crystal, symmetry, system, method, remark, result
Mg2GaPN4, Pmn21, Ga on Mg's site, r2SCAN with HSE06 band edges, further charges may be stable, transition level ε(+/−) measured from the VBM 3.77 eV; transition level ε(+/−) measured down from the CBM 0.28 eV
ordered In0.25Al0.75As, P-43m, As self-interstitial (As_i), r2SCAN with HSE06 band edges, further charges may be stable, transition level ε(+/−) measured from the VBM 1.23 eV; transition level ε(+/−) measured down from the CBM 0.95 eV
defect chalcopyrite zinc gallium sulfide, -, Zn monovacancy (V_Zn), r2SCAN with HSE06 band edges, further charges may be stable, transition level ε(−/2−) measured from the VBM 1.43 eV; transition level ε(−/2−) measured down from the CBM 2.12 eV
triclinic dimagnesium diborate, -, "O monovacancy (V_O), Wyckoff position 2i (0.06, 0.86, 0.3)", r2SCAN with HSE06 band edges, -, transition level ε(2+/0) measured from the VBM 3.02 eV; transition level ε(2+/0) measured down from the CBM 4.15 eV; acceptor ionization energy (0/−) 5.81 eV; transition level ε(0/−) measured down from the CBM 1.37 eV; transition level ε(−/2−) measured from the VBM 6.22 eV; transition level ε(−/2−) measured down from the CBM 0.96 eV
ordered ZnSnAs0.5P1.5, C2, Sb incorporated on the Sn sublattice (Sb_Sn), HSE06, -, transition level ε(+/0) measured from the VBM 1.28 eV; donor ionization energy (+/0) 0.12 eV
YSc5N6, C2/m, "Zr incorporated on the Sc sublattice (Zr_Sc), 4h site at (0, 0.17, 0.5)", HSE06, further charges may be stable, transition level ε(+/0) measured from the VBM 0.95 eV; donor ionization energy (+/0) 0.00 eV
CuAlSeS, I212121, Yb incorporated on the Cu sublattice (Yb_Cu), HSE06, -, transition level ε(+/−) measured from the VBM 2.32 eV; transition level ε(+/−) measured down from the CBM 0.30 eV
rhombohedral Sb2Te3, R-3m, interstitial Ti, r2SCAN+rVV10 with HSE06 band edges, further charges may be stable, transition level ε(3+/2+) measured from the VBM 0.12 eV; transition level ε(3+/2+) measured down from the CBM 0.32 eV; transition level ε(2+/+) measured from the VBM 0.41 eV; transition level ε(2+/+) measured down from the CBM 0.03 eV
ordered GaAs0.25P0.75, P-43m, O incorporated on the As sublattice (O_As), DD-RSH-CAM, further charges may be stable, transition level ε(+/−) measured from the VBM 1.39 eV; transition level ε(+/−) measured down from the CBM 0.57 eV
La2GaN3, C2/c, Mg incorporated on the Ga sublattice (Mg_Ga), DD-RSH-CAM, further charges may be stable, acceptor ionization energy (0/−) 0.39 eV; transition level ε(0/−) measured down from the CBM 2.33 eV
ordered GeTe0.5Se0.5, R3m, "As incorporated on the Ge sublattice (As_Ge), Wyckoff position 3a (0, 0, 0.17)", HSE06, -, acceptor ionization energy (0/−) 0.01 eV; transition level ε(0/−) measured down from the CBM 0.44 eV
BaAl(BO3)F2, P-62c, F vacancy, HSE06, further charges may be stable, transition level ε(+/0) measured from the VBM 6.11 eV; donor ionization energy (+/0) 2.19 eV; acceptor ionization energy (0/−) 6.40 eV; transition level ε(0/−) measured down from the CBM 1.90 eV